Tungsten in an interstitial position in hexagonal gallium nitride (charge +3, spin 1/2, about Cs symmetry, nucleus: N with 4 Ga at 1.94 to 2.08 Å and 1 W at 2.48 Å, 2.48 Å from the atom with the most spin) was studied in r²SCAN on HSE06 geometries (remark: in a test radical the isotropic part was over 25% off the all-electron value), where its a_iso(¹⁴N) equals -5.23 MHz and its ¹⁴N dipolar HFCC A_dip (A∥ = A_iso + 2A_dip) equals -1.25 MHz. Within HSE06, silicon-site germanium neighboring hydrogen in an interstitial position in β-silicon nitride (charge 0, spin 1/2, about Cs symmetry, nucleus: N with 3 Si at 1.74 Å, 3.61 Å from the atom with the most spin) (remark: this charge is never the stable one) is found to have an a_iso(¹⁴N) of 1.80 MHz, a ¹⁴N dipolar HFCC A_dip (A∥ = A_iso + 2A_dip) of 0.96 MHz, a ¹⁴N quadrupole coupling constant e²qQ/h of -2.34 MHz, a η of 0.07, a spin density integrated over the atom's Voronoi cell of 0.025 electrons and a site-projected net spin of s character (PAW sphere) of 0.001 electrons. The nitrogen vacancy in wurtzite aluminum nitride (P6_3mc, #186) (charge 0, spin 1/2, about Cs symmetry, nucleus: N with 4 Al at 1.88 to 1.89 Å, 1.88 Å from the atom with the most spin) was studied in HSE06, where its a_iso(¹⁴N) equals 25.3 MHz, its ¹⁴N dipolar HFCC A_dip (A∥ = A_iso + 2A_dip) equals 2.67 MHz, its ¹⁴N quadrupole coupling constant e²qQ/h equals -0.10 MHz, its η equals 0.59, its spin density integrated over the atom's Voronoi cell equals 0.059 electrons and its site-projected net spin of s character (PAW sphere) equals 0.008 electrons.